GGA-PBEsol gives LaCuSnS3 (P21/m) (+2% biaxial strain in the (001) plane, other dimensions held) an average nearest-neighbor distance of 2.469 Å, a smallest first-neighbour distance of copper of 2.315 Å and a longest Cu bond length in the first coordination shell of 2.486 Å. HSE gives stannite CZGeS (I-42m) (-1.5% (001) biaxial strain, out-of-plane dimension fixed) an average nearest-neighbor distance of 2.257 Å, a smallest first-neighbour distance of sulfur of 2.228 Å and a longest S bond length in the first coordination shell of 2.339 Å. r²SCAN gives the Ca-Zn-Ga compound CaZn<sub>3</sub>Ga (I4mm) (with the lattice vectors of SrZn<sub>3</sub>Ga) an average nearest-neighbor distance of 2.705 Å and a mean bond length between the Ca site and its 16 nearest neighbours of 3.377 Å. r²SCAN gives the tungsten molybdenum silicide WMoSi<sub>2</sub> (Imm2) (with the lattice vectors of WTiSi<sub>2</sub>) an average nearest-neighbor distance of 2.572 Å and a mean bond length between the Mo site and its 12 nearest neighbours of 2.769 Å. r²SCAN predicts that In3Al2AsSb4 (R3m) (on the lattice of In3Ga2AsSb4) has an average nearest-neighbor distance of 2.669 Å and a mean bond length between the Al site and its 4 nearest neighbours of 2.670 Å. r²SCAN gives copper germanium telluride (Cu<sub>2</sub>GeTe<sub>3</sub>) (Imm2) (uniaxial ε_[001] = -2.25%, ε<sub>⊥</sub> = 0) an average nearest-neighbor distance of 2.547 Å, a smallest first-neighbour distance of germanium of 2.601 Å and a longest Ge bond length in the first coordination shell of 2.691 Å. r²SCAN gives the Ni-Rh-Al compound NiRhAl<sub>2</sub> (P3m1) (with the lattice vectors of NiCuAl<sub>2</sub>) an average nearest-neighbor distance of 2.436 Å and a mean bond length between the Rh site and its 12 nearest neighbours of 2.643 Å. r²SCAN predicts that the zinc bismuth iodide Zn<sub>3</sub>BiI<sub>3</sub> (Pm) (with the lattice vectors of Zn<sub>3</sub>SbI<sub>3</sub>) has an average nearest-neighbor distance of 2.648 Å and a mean bond length between the Bi site and its 4 nearest neighbours of 2.604 Å. HSE predicts that Rb<sub>2</sub>Ga<sub>2</sub>SiGe (P-6m2) (+3% (0001) biaxial strain, out-of-plane dimension fixed) has an average nearest-neighbor distance of 2.952 Å, a smallest first-neighbour distance of germanium of 2.511 Å and a longest Ge bond length in the first coordination shell of 2.511 Å. r²SCAN gives the Hf-Zn compound HfZn (P4/mmm) (with the lattice vectors of TiZn) an average nearest-neighbor distance of 2.747 Å and a mean bond length between the Hf site and its 12 nearest neighbours of 2.784 Å. r²SCAN predicts that the Ti-Ir compound TiIr (Cmcm) (with the lattice vectors of VIr) has an average nearest-neighbor distance of 2.592 Å and an average distance from the Ti site to its first coordination shell of 2.670 Å. r²SCAN gives the rubidium potassium gold arsenide RbKAuAs (P2<sub>1</sub>/m) (with the lattice vectors of RbKAgAs) an average nearest-neighbor distance of 2.991 Å and a mean bond length between the Au site and its 2 nearest neighbours of 2.519 Å. r²SCAN predicts that the aluminum cobalt silicide Al<sub>3</sub>Co<sub>4</sub>Si<sub>4</sub> (I-43m) (with the lattice vectors of Mg<sub>3</sub>Co<sub>4</sub>Si<sub>4</sub>) has an average nearest-neighbor distance of 2.298 Å and a mean bond length between the Al site and its 8 nearest neighbours of 2.810 Å. GGA-PBEsol predicts that the hafnium tantalum carbide Hf<sub>2</sub>TaC<sub>2</sub> (R-3m) (with the lattice vectors of Hf<sub>2</sub>ZrC<sub>2</sub>) has an average nearest-neighbor distance of 2.259 Å and a mean bond length between the Ta site and its 6 nearest neighbours of 2.295 Å. r²SCAN gives the magnesium zinc oxide MgZn<sub>3</sub>O<sub>4</sub> (Cmmm) (uniaxial ε_[100] = -3.6%, ε<sub>⊥</sub> = 0) an average nearest-neighbor distance of 2.089 Å, a smallest first-neighbour distance of oxygen of 2.077 Å and a longest O bond length in the first coordination shell of 2.161 Å. HSE predicts that the cesium strontium tin telluride Cs<sub>2</sub>SrSnTe<sub>4</sub> (I-42m) (with the lattice vectors of Rb<sub>2</sub>SrSnTe<sub>4</sub>) has an average nearest-neighbor distance of 3.060 Å and a mean bond length between the Cs site and its 14 nearest neighbours of 4.066 Å. r²SCAN predicts that La<sub>4</sub>Pt<sub>4</sub>SbP<sub>3</sub> (Imm2) (with the lattice vectors of La<sub>4</sub>Pt<sub>4</sub>SbAs<sub>3</sub>) has an average nearest-neighbor distance of 2.725 Å and a mean bond length between the P site and its 3 nearest neighbours of 2.512 Å. r²SCAN predicts that the Fe-Ni compound FeNi<sub>5</sub> (Cmmm) (with the lattice vectors of PdNi<sub>5</sub>) has an average nearest-neighbor distance of 2.506 Å and a mean bond length between the Fe site and its 12 nearest neighbours of 2.520 Å. r²SCAN predicts that ZnPb3S3Se (R3m) (remark: doubtful: the cell's symmetry or starting geometry may have kept it from a lower structure) has an average nearest-neighbor distance of 2.861 Å, a c of 40.71 Å and a mean bond length between the Zn site and its 6 nearest neighbours of 2.681 Å. r²SCAN gives the lead germanide PbGe (Pmma) (with the lattice vectors of SnGe) an average nearest-neighbor distance of 2.572 Å and a mean bond length between the Pb site and its 4 nearest neighbours of 2.753 Å. HSE gives akimotoite (MgSiO3) (R-3) (+2.25% shear strain between [11-20] and [0001]) an average nearest-neighbor distance of 1.805 Å, a smallest first-neighbour distance of silicon of 1.761 Å and a longest Si bond length in the first coordination shell of 1.832 Å. r²SCAN predicts that sodium aluminum iodide (NaAlI<sub>4</sub>) (I-4) (with the lattice vectors of CuAlI<sub>4</sub>) has an average nearest-neighbor distance of 2.604 Å and a mean bond length between the Na site and its 4 nearest neighbours of 2.937 Å. r²SCAN gives the barium rhodium vanadium oxide Ba<sub>2</sub>RhVO<sub>6</sub> (Fm-3m) (with the lattice vectors of Ba<sub>2</sub>RhNbO<sub>6</sub>) an average nearest-neighbor distance of 2.139 Å and a mean bond length between the V site and its 6 nearest neighbours of 1.935 Å. r²SCAN gives the nickel copper antimonide NiCuSb<sub>2</sub> (P-3m1) (+2% (11-20) biaxial strain, out-of-plane dimension fixed) an average nearest-neighbor distance of 2.619 Å, a smallest first-neighbour distance of antimony of 2.635 Å and a longest Sb bond length in the first coordination shell of 2.782 Å. HSE gives CaMgSe2 (Cmcm) (on the lattice of CaMgS2) an average nearest-neighbor distance of 2.550 Å and an average distance from the Se site to its first coordination shell of 2.722 Å. r²SCAN gives PtCoO2 (R-3m) (+0.75% shear strain between [0001] and [11-20]) an average nearest-neighbor distance of 1.920 Å, a smallest first-neighbour distance of cobalt of 1.893 Å and a longest Co bond length in the first coordination shell of 1.896 Å. r²SCAN predicts that HfZrRu2Sb2 (P-4m2) (+2.4% uniaxial strain along [110], other dimensions held) has an average nearest-neighbor distance of 2.747 Å, a smallest first-neighbour distance of hafnium of 2.741 Å and a longest Hf bond length in the first coordination shell of 2.741 Å. r²SCAN predicts that strontium pyrotantalate (Sr<sub>2</sub>Ta<sub>2</sub>O<sub>7</sub>) (Cmcm) (shear strain of +3.38% between the [100] and [001] directions) has an average nearest-neighbor distance of 2.039 Å, a smallest first-neighbour distance of strontium of 2.451 Å and a longest Sr bond length in the first coordination shell of 2.874 Å. GGA-PBEsol gives Sc2InTe (R3m) (on the lattice of Sc2InSe) an average nearest-neighbor distance of 2.801 Å and a mean bond length between the Te site and its 6 nearest neighbours of 2.766 Å. r²SCAN predicts that the indium manganese phosphide InMnP (P4/nmm) (with the lattice vectors of MgMnP) has an average nearest-neighbor distance of 2.413 Å and a mean bond length between the In site and its 9 nearest neighbours of 2.889 Å. r²SCAN predicts that CaPtAl2 (R3m) (on the lattice of BaPtAl2) has an average nearest-neighbor distance of 2.735 Å and a mean bond length between the Ca site and its 11 nearest neighbours of 3.617 Å. HSE predicts that the scandium gallium nitride Sc<sub>5</sub>Ga<sub>3</sub>N<sub>8</sub> (Pmmm) (with the lattice vectors of Sc<sub>5</sub>In<sub>3</sub>N<sub>8</sub>) has an average nearest-neighbor distance of 2.183 Å and a mean bond length between the Ga site and its 6 nearest neighbours of 2.264 Å.